DFT results

gaseous ReO(OH), name: hydroxooxorhenium by binary-encounter-Bethe (BEB) theory on Hartree-Fock orbitals with an ωB97M-V threshold (remark: not checked against measurements; Hartree-Fock's electronic state may differ from DFT's) => total electron impact ionisation cross-section at 70 eV 7.87 Å², total electron impact ionisation cross-section at 100 eV 7.89 Å², total electron impact ionisation cross-section at 200 eV 6.61 Å², total electron impact ionisation cross-section at 500 eV 4.08 Å², total electron impact ionisation cross-section at 1000 eV 2.52 Å²
bare W(110), reaction MoOF4 → MoOF3* + F* at a full inhibitor layer of acetic acid (bound by AcOH → C2H3O2* + ½ H2; 7.4 per nm²), 1.48 nm² cell, gas at 10 Pa by transition-state theory on optB88-vdW//r2SCAN+rVV10 (remark: not checked against measurements; an unconfirmed saddle; each molecule is taken to wait as the bound ion; its electronic state is in doubt; the adsorbed precursor is ionized, so this holds only at about one per cell; the inhibitors move aside, over an unknown barrier; the top may be a constrained point on the way into the layer; with estimated vibrations) => Arrhenius parameter Ea for the rate constant from the adsorbed state at 400 °C 2.28 eV, log10(k/s⁻¹) from the adsorbed state at 400 °C -6.4, log10 of the forward turnover frequency in s⁻¹ at 400 °C, neglecting the reverse reaction -8.8
(0001)-oriented α-quartz (SiO₂) with surface fluorine at an areal density of 9.7 atoms/nm², etch step (*O)2SiF2 + HCl(g) → (*O)SiClF2 + *OH (HCl breaking the Si-O back bond), 1.44 nm² surface cell by transition-state theory on HSE06-D3(BJ)//r2SCAN+rVV10 (remark: r2SCAN+rVV10 missed its lab check on barriers) => log10 of the reaction rate per free site in s⁻¹ from the gas phase at 1 Torr and 25 °C -20.3, log10 of the reaction rate per free site in s⁻¹ from the gas phase at 1 Torr and 250 °C -10.6, log10 of the reaction rate per free site in s⁻¹ from the gas phase at 1 Torr and 600 °C -5.4, log10(k/s⁻¹) for barrier crossing from the adsorbed state at 25 °C -14.3, log10(k/s⁻¹) for barrier crossing from the adsorbed state at 250 °C -3.6
AlN, Cᵢ, charge +4, C3v symmetry, local vibrational mode: the 2nd highest of 2, mostly of atoms other than the defect's C by PBEsol at r2SCAN's lattice => wave number within the harmonic approximation 948 cm⁻¹
homonuclear pair of neutral arsenic atoms in isolation, lowest-energy spin-unrestricted solution found by scalar-relativistic r2SCAN => N↑ − N↓ at 1.2 Å separation 0.00, N↑ − N↓ at 1.3 Å separation 0.00, N↑ − N↓ at 1.4 Å separation 0.00, N↑ − N↓ at 1.5 Å separation 0.00, N↑ − N↓ at 1.6 Å separation 0.00, N↑ − N↓ at 1.8 Å separation 0.00
monoclinic HfO2 (P21/c), interstitial Pd, in the lowest form on its migration path by DFT (r2SCAN) (remark: not checked against measurements) => lowest principal value of the elastic dipole tensor for q = +2, EF = E_VBM (positive = expansive) 7.1 eV, middle of the three eigenvalues of the elastic dipole P, charge state q = +2, Fermi level pinned at the VBM, P > 0 for expansion 16.4 eV, largest elastic dipole eigenvalue at charge +2, Fermi energy at the valence-band maximum (positive if the lattice expands) 16.8 eV
the reaction Ti(CH3)Cl3* + H* → Ti(CH3)Cl2* + HCl* on Si-terminated C54-TiSi2(111) by harmonic transition-state theory on r2SCAN+rVV10//rev-vdW-DF2 (remark: the same calculation in rev-vdW-DF2 missed its lab check on barriers) => log10 k_fwd (s⁻¹ per site, unit coverages) at 200 °C -3.3, log10 k_fwd (s⁻¹ per site, unit coverages) at 300 °C -0.2, log10 k_fwd (s⁻¹ per site, unit coverages) at 400 °C 1.9
gas-phase EI fragmentation POBr + e⁻ → [PO]⁺ + Br + 2e⁻ by PBE0-D3(BJ)//ωB97X-D3(BJ) (remark: not checked against measurements) => Eth (thermochemical, 0 K) 11.76 eV
Si (Fd-3m), ordered alloy formed by replacing 1 out of every 16 Si atoms with Sb, neutral Si₁₅Sb supercell, space group F-43m, (111)[11-2] shear, all other stress components relaxed by DFT (r2SCAN) => deformation energy (21% strain in shear) 86.0 meV atom⁻¹, deformation energy (24.5% strain in shear) 117.2 meV atom⁻¹, deformation energy (28% strain in shear) 151.7 meV atom⁻¹, deformation energy (31.5% strain in shear) 188.4 meV atom⁻¹, deformation energy (35% strain in shear) 226.1 meV atom⁻¹, deformation energy (38.5% strain in shear) 263.9 meV atom⁻¹
δ-Pd2Al3 (P-3m1), (10-10) top surface, current along [-12-10], single crystal with fully diffuse surfaces by r2SCAN + a Boltzmann size-effect model (remark: not checked against measurements; its bulk resistivity comes from a calculation that missed its lab check) => 295 K resistivity of a square nanowire, 5 nm × 5 nm cross-section 30.0 micro-ohm cm, 295 K resistivity of a square nanowire, 10 nm × 10 nm cross-section 17.9 micro-ohm cm, 295 K resistivity of a square nanowire, 20 nm × 20 nm cross-section 11.7 micro-ohm cm
hydroxylated monoclinic ZrO2(-111), with 4.5 bridging OH per nm², reaction Ru(tmm)(CO)3 → Ru(tmm)(CO)2* + CO (Ru(tmm)(CO)3 = tricarbonyl(trimethylenemethane)ruthenium) at a full inhibitor layer of 3-hexyne (bound by hexyne + H* → C6H11*; 3.0 per nm²), less one molecule per cell,, 1.33 nm² cell by r2SCAN+rVV10 (remark: an unconfirmed saddle; the reference layer relaxed to a lower form) => QTAIM charge of the reacting O atom at the transition state -1.28 e, QTAIM charge of the reacting Ru atom at the transition state 0.88 e, QTAIM charge of the reacting C atom at the transition state 1.14 e
gas-phase reaction WCp2H2 + HF → WCpH2F + CpH by r2SCAN-D4//PBE0-D3(BJ) (remark: not checked against measurements; the barrier from the reactants' complex may be much higher) => ΔH^‡ at 298 K for one step, referenced to isolated reactants 123.9 kJ mol⁻¹
fcc iridium (110) surface with one adsorbed fluorine atom per cell, simulation cell covering 125 Å² of surface by DFT (r2SCAN) => mean Ir-F bond length between added atoms and substrate 1.93 Å
underdense amorphous InGaZnO₄ of density 4.75 g/cm³, In atom (bonded to 5 O; 3.97 Å from the defect) at interstitial H (charge -1; as H on metal; nearest metals In at 1.9 Å, In at 1.9 Å, Ga at 3.2 Å, Ga at 3.2 Å and Zn at 3.3 Å) by HSE06 on r2SCAN geometries (remark: such values missed their lab check, which had only other elements; a learned potential made the glass; usually not the lowest form at this charge; includes a lasting rearrangement of the glass) => ¹¹⁵In nuclear quadrupole coupling constant (C_Q) -248 MHz
L12 NbRu3 (Pm-3m) by PBEsol + Boltzmann transport (remark: the same calculation in r2SCAN missed its lab check; the mean free path is too short for Boltzmann transport to be reliable) => EMFP at 295 K (ρλ product / phonon-limited resistivity) 4.00 nm, current-weighted electron mean free path at 295 K 5.23 nm
homonuclear pair of neutral aluminum atoms in isolation, lowest state found, E(AB) − E(A) − E(B) by scalar-relativistic Hartree-Fock (remark: not checked against measurements) => E_int at R = 0.35 Å 1121.1 eV, E_int at R = 0.4 Å 819.9 eV, E_int at R = 0.45 Å 627.4 eV, E_int at R = 0.5 Å 500.8 eV, E_int at R = 0.6 Å 294.4 eV, E_int at R = 0.7 Å 173.2 eV
thermal ALD of CuAl2 on Al-terminated θ-CuAl2(001) from Cu(dmap)2, then Al(CH3)2Cl, then H2, doses: 10 Pa for 2 s then 100 Pa for 10 s then 100 Pa for 10 s, with 5 s purges, dmap: 1-dimethylamino-2-propoxide by a mean-field microkinetic model on optB88-vdW//rev-vdW-DF2 (worse than guessing on published processes) (remark: this model missed its lab check; the precursor already loosens a ligand as it lands; the model has no sink for the precursor's carbon, so any that stays limits growth; saturation is unsure, as dense layers rebuild the surface; no growth of CuAl2, with solid C favoured; that may be false, as this functional puts deposition too far uphill; not yet steady; a gap in growth may be false, as a full layer can jam in the model) => net growth per cycle (GPC) of Al at 200 °C 0.00 atoms/nm², net growth per cycle (GPC) of Cu at 200 °C 0.034 atoms/nm²
NiSi growth by thermal ALD (Ni(C5H5)(NO) → Si₂H₆) on NiSi(111) with Ni/Si termination, doses: 10 Pa for 2 s then 100 Pa for 10 s, with 5 s purges by a mean-field microkinetic model on optB88-vdW//rev-vdW-DF2 (worse than guessing on published processes) (remark: this model missed its lab check; the model has no sink for the precursor's carbon, so any that stays limits growth; saturation is unsure, as dense layers rebuild the surface; no growth of NiSi, with solid SiO2 favoured; that may be false, as this functional puts deposition too far uphill) => net growth per cycle (GPC) of Ni at 400 °C 0.00 atoms/nm², net growth per cycle (GPC) of Si at 400 °C 0.00 atoms/nm²
gas-phase reaction Zn(iPr)2 → ZnH(iPr) + propene by PBE0-D3(BJ) (remark: not checked against measurements) => 298 K reaction enthalpy 92.6 kJ mol⁻¹, entropy of reaction, ΔS_rxn (T = 298 K, P = 1 bar) 162 J/(mol K)
fluorinated wurtzite ZnO(10-10), with 11.9 F per nm², band of the antisymmetric Zn-F stretch of F bonded to two Zn (mixed with the antisymmetric Zn-O stretch of O bonded to four Zn; the lower in wavenumber of 2 such; 4 modes per cell), 1.3 nm² cell by DFT-PBEsol => bond length averaged over the stretching bonds 1.942 Å
the aqueous conversion of [Ti(C6H7O7)(OH)(H2O)3]²⁺ (distorted octahedral, singlet, ligand bound by 1 alcohol O and 1 carboxyl O, protonated at carboxyl O ×3) to [Ti(C6H8O7)(OH)2(H2O)3]²⁺ (octahedral, singlet, ligand bound by 1 carboxyl O, protonated at alcohol O and carboxyl O ×3), balanced by liquid water; ligand, in any protonation state: citrate by ωB97M-V/SMD//B3LYP-D4 with no outer waters (remark: not checked against measurements) => Gibbs energy change under standard-state conditions at 25 °C 33.3 kJ mol⁻¹
Si0.5Ge0.5(100), with OH on each dimer's Si and H on its Ge, on alternate sides of the row, band of the O-H stretch of OH bonded to Si (4 modes per cell), cell area 1.2 nm² by r2SCAN+rVV10 (remark: one random arrangement of the alloy) => bond length averaged over the stretching bonds 0.962 Å, axial component of the bond's Cartesian interatomic force constant 49.6 eV/Å²
gas-phase dissociative ionization e⁻ + AlMe(SiH3) → AlMe + SiH3⁺ + 2 e⁻ by r2SCAN-D4//ωB97X-D3(BJ) (remark: not checked against measurements) => Eth (thermochemical, 0 K) 9.97 eV
the gas-phase ion-pair formation e⁻ + SiCl(OH)3 → Si(OH)3⁺ + Cl⁻ + e⁻ by r2SCAN-D4//ωB97X-D3(BJ) (remark: not checked against measurements) => Eth (thermochemical, 0 K) 8.24 eV